DFT results

An O atom (bonded to 1 In, 1 Ga and 1 Zn; 2.89 Å from the defect) at interstitial H (charge -1; as H on metal; nearest metals In at 1.9 Å, In at 2.1 Å, Ga at 3.1 Å, Ga at 3.1 Å and Zn at 3.4 Å) in InGaZnO4 (amorphous, low density, 5.24 g/cm³) was studied in HSE06 on r2SCAN geometries (remark: such values missed their lab check; a learned potential made the glass; usually not the lowest form at this charge), where its C_Q (e²qQ/h) of ¹⁷O equals 4.39 MHz.
Within r2SCAN with semicore states, an O atom (bonded to 3 In at 2.02 to 2.11 Å) in a-In2O3 (melt-quench model no. 1, without defects) (remark: such values missed their lab check; a learned potential made the glass) is found to have a C_Q (e²qQ/h) of ¹⁷O of 4.76 MHz.
An O atom (bonded to 3 In and 1 Ga at 1.94 to 2.27 Å) in amorphous In-Ga-O with In:Ga = 1:2 (melt-quench model no. 2, without defects) was studied in r2SCAN with semicore states (remark: such values missed their lab check; a learned potential made the glass), where its C_Q (e²qQ/h) of ¹⁷O equals -2.20 MHz.
An O atom (bonded to 4 In at 2.10 to 2.60 Å) in a-InGaZnO (In:Ga:Zn = 5:1:6) (melt-quench model no. 1, without defects) was studied in r2SCAN (remark: such values missed their lab check; a learned potential made the glass), where its C_Q (e²qQ/h) of ¹⁷O equals 3.53 MHz and its asymmetry parameter η of the electric field gradient tensor equals 0.23.
Within LAK on r2SCAN geometries, an O atom (bonded to 1 In and 2 Ga; 3.36 Å from the defect) at interstitial H (charge -1; as a hydroxyl; nearest metals Ga at 2.5 Å, In at 2.5 Å, Ga at 2.6 Å, Ga at 3.0 Å and Ga at 3.0 Å) in amorphous In-Ga-Zn oxide (In:Ga:Zn = 2:3:1) (remark: such values missed their lab check; a learned potential made the glass; it may ionize in a larger cell; metals trap two of the electrons, and in HSE06 such forms are almost never as stable as charge +1) is found to have a C_Q (e²qQ/h) of ¹⁷O of 5.46 MHz.
Within r2SCAN, an O atom (neighbours In at 2.08 Å (which has 5 O), In at 2.20 Å (5 O), In at 2.26 Å (6 O), Zn at 2.43 Å (5 O); 2.67 Å from the defect) at interstitial H (charge -1; as H on metal; nearest metals In at 1.8 Å, Zn at 1.9 Å, Ga at 2.7 Å, In at 2.9 Å and In at 3.3 Å) in amorphous In-Ga-Zn oxide (In:Ga:Zn = 3:1:1) (remark: such values missed their lab check; a learned potential made the glass; usually not the lowest form at this charge) is found to have a C_Q (e²qQ/h) of ¹⁷O of -3.72 MHz and an asymmetry parameter η of the electric field gradient tensor of 0.76.
Within HSE06 on r2SCAN geometries, an O atom (bonded to 4 In; 3.71 Å from the defect) at an O vacancy (charge +2; the missing O was bonded to 4 In; nearest metals In at 2.4 Å, In at 2.5 Å, In at 2.6 Å, In at 3.1 Å and In at 3.2 Å) in amorphous In-Ga-O with In:Ga = 3:1 (remark: such values missed their lab check; a learned potential made the glass; includes a lasting rearrangement of the glass) is found to have a C_Q (e²qQ/h) of ¹⁷O of -4.14 MHz.
Within LAK on r2SCAN geometries, an O atom (bonded to 2 Ga and 1 Zn; 2.69 Å from the defect) at interstitial H (charge -1; as H on metal; nearest metals Zn at 1.7 Å, Zn at 1.9 Å, Ga at 2.4 Å, Ga at 3.2 Å and Zn at 3.3 Å) in amorphous Ga-Zn-O with Ga:Zn = 1:1 (remark: such values missed their lab check; a learned potential made the glass; usually not the lowest form at this charge) is found to have a C_Q (e²qQ/h) of ¹⁷O of 4.29 MHz.
An O atom (bonded to 2 In and 2 Zn; 2.68 Å from the defect) at interstitial H (charge -1; as H on metal; nearest metals Zn at 1.6 Å, Zn at 1.8 Å, Zn at 2.3 Å, Zn at 3.1 Å and In at 3.3 Å) in amorphous In-Zn oxide (In:Zn = 1:2) was studied in LAK on r2SCAN geometries (remark: such values missed their lab check; a learned potential made the glass; usually not the lowest form at this charge; includes a lasting rearrangement of the glass), where its C_Q (e²qQ/h) of ¹⁷O equals 2.84 MHz.
An O atom (bonded to 1 In and 3 Zn; 3.83 Å from the defect) at interstitial H (charge +1; as a hydroxyl; nearest metals Zn at 2.2 Å, Zn at 2.3 Å, In at 2.7 Å, In at 2.8 Å and Zn at 2.9 Å) in amorphous In-Zn-O with In:Zn = 1:3 was studied in LAK on r2SCAN geometries (remark: such values missed their lab check; a learned potential made the glass), where its C_Q (e²qQ/h) of ¹⁷O equals 2.25 MHz.
An O atom (bonded to 1 In and 3 Zn; 3.52 Å from the defect) at interstitial H (charge -1; as a hydroxyl; nearest metals Zn at 2.4 Å, In at 2.5 Å, Zn at 2.7 Å, Zn at 2.7 Å and In at 2.9 Å) in amorphous In-Ga-Zn oxide (In:Ga:Zn = 2:1:2) was studied in HSE06 on r2SCAN geometries (remark: such values missed their lab check; a learned potential made the glass; metals trap two of the electrons, and in HSE06 such forms are almost never as stable as charge +1; includes a lasting rearrangement of the glass), where its C_Q (e²qQ/h) of ¹⁷O equals 2.65 MHz.
An O atom (bonded to 3 Ga; 2.92 Å from the defect) at an O vacancy (charge +2; the missing O was bonded to 3 Ga; nearest metals Ga at 2.0 Å, Ga at 2.1 Å, Ga at 2.2 Å, Zn at 2.7 Å and Zn at 3.1 Å) in a-InGaZnO (In:Ga:Zn = 1:2:1) was studied in HSE06 on r2SCAN geometries (remark: such values missed their lab check; a learned potential made the glass), where its C_Q (e²qQ/h) of ¹⁷O equals 6.07 MHz.
Within HSE06 on r2SCAN geometries, an O atom (bonded to 4 In; 3.24 Å from the defect) at an O vacancy holding two H (charge 0; as two H on metals; the missing O was bonded to 2 In, 1 Ga and 1 Zn; nearest metals In at 2.1 Å, In at 2.1 Å, Ga at 2.3 Å, Zn at 2.8 Å and Ga at 3.3 Å) in a-InGaZnO (In:Ga:Zn = 3:1:2) (remark: such values missed their lab check; a learned potential made the glass; includes a lasting rearrangement of the glass) is found to have a C_Q (e²qQ/h) of ¹⁷O of 1.27 MHz.
An O atom (bonded to 1 In and 2 Ga; 3.01 Å from the defect) at interstitial H (charge -1; as a hydroxyl; nearest metals Ga at 2.5 Å, In at 2.7 Å, Ga at 2.8 Å, In at 3.1 Å and Ga at 3.3 Å) in amorphous In-Ga-O with In:Ga = 1:1 was studied in LAK on r2SCAN geometries (remark: such values missed their lab check; a learned potential made the glass; it may ionize in a larger cell; metals trap two of the electrons, and in HSE06 such forms are almost never as stable as charge +1; includes a lasting rearrangement of the glass), where its C_Q (e²qQ/h) of ¹⁷O equals 3.71 MHz.
Within LAK on r2SCAN geometries, an O atom (bonded to 2 In, 1 Ga and 1 Zn at 1.89 to 2.43 Å) in amorphous In-Ga-Zn oxide (In:Ga:Zn = 2:1:1) (defect-free, quenched sample 2) (remark: such values missed their lab check; a learned potential made the glass) is found to have a C_Q (e²qQ/h) of ¹⁷O of -1.85 MHz.
Within LAK on r2SCAN geometries, an O atom (bonded to 2 In and 1 Zn; 2.67 Å from the defect) at an O vacancy holding two H (charge +2; as one H on metal and a hydroxyl; the missing O was bonded to 3 In and 1 Ga; nearest metals Ga at 1.8 Å, In at 2.3 Å, In at 2.3 Å, In at 2.3 Å and In at 3.5 Å) in a-InGaZnO (In:Ga:Zn = 5:1:3) (remark: such values missed their lab check; a learned potential made the glass) is found to have a C_Q (e²qQ/h) of ¹⁷O of 3.33 MHz.
An O atom (bonded to 1 Ga and 2 Zn; 2.60 Å from the defect) at interstitial H (charge -1; as H on metal; nearest metals In at 1.7 Å, Zn at 1.9 Å, Ga at 2.3 Å, Ga at 2.9 Å and In at 3.3 Å) in amorphous In-Ga-Zn oxide (In:Ga:Zn = 1:3:2) was studied in HSE06 on r2SCAN geometries (remark: such values missed their lab check; a learned potential made the glass; usually not the lowest form at this charge), where its C_Q (e²qQ/h) of ¹⁷O equals 4.08 MHz.
An O atom (bonded to 2 In, 1 Ga and 1 Zn at 1.99 to 2.26 Å) in a-InGaZnO (In:Ga:Zn = 3:2:1) (melt-quench model no. 1, without defects) was studied in r2SCAN with semicore states (remark: such values missed their lab check; a learned potential made the glass), where its C_Q (e²qQ/h) of ¹⁷O equals 2.12 MHz.
Within r2SCAN, an O atom (bonded to 1 Ga and 3 Zn at 1.84 to 2.07 Å) in a-InGaZnO (In:Ga:Zn = 1:1:2) (melt-quench model no. 3, without defects) (remark: such values missed their lab check; a learned potential made the glass; the sign means little, as η is near 1) is found to have a C_Q (e²qQ/h) of ¹⁷O of 1.88 MHz and an asymmetry parameter η of the electric field gradient tensor of 0.94.
Within r2SCAN, an O atom (bonded to 1 Ga and 2 Zn; 3.30 Å from the defect) at interstitial H (charge -1; as a hydroxyl; nearest metals Zn at 2.2 Å, Zn at 2.4 Å, Zn at 2.4 Å, Ga at 2.6 Å and In at 2.9 Å) in a-InGaZnO (In:Ga:Zn = 1:1:4) (remark: such values missed their lab check; a learned potential made the glass; it may ionize in a larger cell; metals trap two of the electrons, and in HSE06 such forms are almost never as stable as charge +1; the sign means little, as η is near 1) is found to have a C_Q (e²qQ/h) of ¹⁷O of 3.86 MHz and an asymmetry parameter η of the electric field gradient tensor of 0.96.
Within LAK on r2SCAN geometries, an O atom (bonded to 1 In and 3 Zn; 3.90 Å from the defect) at interstitial H (charge -1; as a hydroxyl; nearest metals Ga at 2.4 Å, Zn at 2.6 Å, In at 2.7 Å, In at 2.7 Å and Zn at 3.0 Å) in a-InGaZnO (In:Ga:Zn = 1:3:6) (remark: such values missed their lab check; a learned potential made the glass; metals trap two of the electrons, and in HSE06 such forms are almost never as stable as charge +1) is found to have a C_Q (e²qQ/h) of ¹⁷O of 1.32 MHz.
An O atom (bonded to 2 In and 1 Ga; 3.18 Å from the defect) at an O vacancy holding one H (charge -1; as H on metal; the missing O was bonded to 3 In and 1 Zn; nearest metals In at 1.9 Å, In at 2.2 Å, In at 2.2 Å, In at 2.4 Å and Zn at 2.9 Å) in a-InGaZnO (In:Ga:Zn = 4:2:3) was studied in LAK on r2SCAN geometries (remark: such values missed their lab check; a learned potential made the glass; it may ionize in a larger cell; metals trap two of the electrons, and in HSE06 such forms are almost never as stable as charge +1), where its C_Q (e²qQ/h) of ¹⁷O equals 3.58 MHz.
An O atom (bonded to 3 Ga; to 2 Ga without the defect; 2.41 Å from the defect) at interstitial H (charge -1; as H on metal; nearest metals Ga at 1.6 Å, Ga at 2.0 Å, Ga at 2.7 Å, Ga at 2.8 Å and Ga at 3.2 Å) in a-Ga2O3 was studied in LAK on r2SCAN geometries (remark: such values missed their lab check; a learned potential made the glass; usually not the lowest form at this charge), where its C_Q (e²qQ/h) of ¹⁷O equals -3.72 MHz.
An O atom (neighbours Ga at 1.90 Å (which has 4 O), In at 2.23 Å (5 O), In at 2.26 Å (6 O), In at 2.28 Å (6 O); 3.59 Å from the defect) at an O vacancy holding one H (charge -1; as H on metal; the missing O was bonded to 1 In and 2 Ga; nearest metals Zn at 1.7 Å, In at 1.8 Å, In at 2.3 Å, In at 2.4 Å and Ga at 3.5 Å) in a-InGaZnO (In:Ga:Zn = 4:1:1) was studied in r2SCAN (remark: such values missed their lab check; a learned potential made the glass; metals trap two of the electrons, and in HSE06 such forms are almost never as stable as charge +1), where its C_Q (e²qQ/h) of ¹⁷O equals 2.14 MHz and its asymmetry parameter η of the electric field gradient tensor equals 0.16.
Within HSE06 on r2SCAN geometries, an O atom (bonded to 3 Ga; 2.60 Å from the defect) at an O vacancy holding one H (charge -1; as H on metal; the missing O was bonded to 3 Ga; nearest metals Ga at 1.5 Å, Ga at 1.7 Å, Ga at 2.1 Å, Ga at 3.2 Å and Ga at 3.4 Å) in amorphous Ga-Zn oxide (Ga:Zn = 5:1) (remark: such values missed their lab check; a learned potential made the glass; metals trap two of the electrons, and in HSE06 such forms are almost never as stable as charge +1) is found to have a C_Q (e²qQ/h) of ¹⁷O of 5.85 MHz.
An O atom (bonded to 3 Ga; 3.59 Å from the defect) at interstitial H (charge -1; as H on metal; nearest metals Ga at 1.6 Å, Ga at 2.2 Å, Ga at 3.2 Å, Ga at 3.3 Å and In at 3.4 Å) in a-InGaZnO (In:Ga:Zn = 1:4:1) was studied in r2SCAN (remark: such values missed their lab check; a learned potential made the glass; usually not the lowest form at this charge; includes a lasting rearrangement of the glass), where its C_Q (e²qQ/h) of ¹⁷O equals 4.32 MHz and its asymmetry parameter η of the electric field gradient tensor equals 0.15.
Within r2SCAN, an O atom (bonded to 4 In; 3.78 Å from the defect) at interstitial H (charge -1; as H on metal; nearest metals In at 1.9 Å, In at 1.9 Å, In at 2.8 Å, In at 3.0 Å and In at 3.3 Å) in amorphous In-Ga-O with In:Ga = 2:1 (remark: such values missed their lab check; a learned potential made the glass; usually not the lowest form at this charge; includes a lasting rearrangement of the glass) is found to have a C_Q (e²qQ/h) of ¹⁷O of -2.33 MHz and an asymmetry parameter η of the electric field gradient tensor of 0.85.
Within r2SCAN, an O atom (bonded to 4 In; 3.84 Å from the defect) at interstitial H (charge +1; as a hydroxyl; nearest metals In at 2.6 Å, In at 2.7 Å, In at 2.7 Å, Ga at 2.9 Å and In at 3.0 Å) in a-InGaZnO (In:Ga:Zn = 10:1:1) (remark: such values missed their lab check; a learned potential made the glass) is found to have a C_Q (e²qQ/h) of ¹⁷O of 2.14 MHz and an asymmetry parameter η of the electric field gradient tensor of 0.72.
An O atom (bonded to 1 In and 3 Zn; 3.99 Å from the defect) at interstitial H (charge -1; as a hydroxyl; nearest metals In at 2.6 Å, Zn at 2.7 Å, In at 2.7 Å, In at 2.7 Å and Zn at 2.8 Å) in amorphous In-Zn-O with In:Zn = 2:1 was studied in LAK on r2SCAN geometries (remark: such values missed their lab check; a learned potential made the glass; it may ionize in a larger cell; metals trap two of the electrons, and in HSE06 such forms are almost never as stable as charge +1; the sign means little, as η is near 1), where its C_Q (e²qQ/h) of ¹⁷O equals -0.99 MHz.
Within r2SCAN, an O atom (bonded to 1 Ga and 2 Zn at 1.82 to 1.92 Å) in amorphous Ga-Zn-O with Ga:Zn = 1:2 (melt-quench model no. 2, without defects) (remark: such values missed their lab check; a learned potential made the glass; the sign means little, as η is near 1) is found to have a C_Q (e²qQ/h) of ¹⁷O of 5.55 MHz and an asymmetry parameter η of the electric field gradient tensor of 0.97.